Computed values

Crystal; System; Functional; Remark; Result
interstitial H near the orthorhombic Hf₀.₅Zr₀.₅O₂(100)/amorphous SiO₂ interface; depth 6.2 Å in o-Hf₀.₅Zr₀.₅O₂ (from interface 2), 1 O neighbours at q = +1, 1 Hf + 1 Zr neighbours at q = -1; hybrid DFT (HSE06); "one site in one model; the H stays a proton, with its electrons on the stack's own atoms; its depth differs with its charge; this method missed its lab check"; effective correlation energy U (charge 0) -2.80 eV
V_O near the a-HfO₂/a-Al₂O₃ interface; within a-Al₂O₃, 5.0 Å beyond interface 1, first shell of 3 Al; TASK; "one site in one model; includes a wider rearrangement of the stack; a lower state of another sort isn't counted; not converged with the cell's size; an unsure charge correction; a lower structure may be missing; the same calculation in HSE06 missed its lab check"; effective correlation energy U (charge +1) -0.75 eV
H interstitial at SiO₂/polar GaN interfaces; 1.6 Å into the amorphous SiO2 from interface 1, the Ga face, (0001), of GaN against SiO2, bonded to 1 O at charge +1, bonded to 1 Ga at charge -1; HISS; "one site in one model; the H stays a proton, with its electrons on the stack's own atoms; the same calculation in HSE06 missed its lab check"; effective correlation energy U (charge 0) -1.29 eV
gallium vacancy near the heterointerface of pseudomorphic Al₀.₅Ga₀.₅N grown on GaN(0001); GaN (0001) Ga-face against Al₀.₅Ga₀.₅N, interface 1, 3.6 Å into GaN, site bonded to 4 N; TASK; "one site in one model; a broken-symmetry spin state; the same calculation in HSE06 missed its lab check"; effective correlation energy U (charge 0) 0.81 eV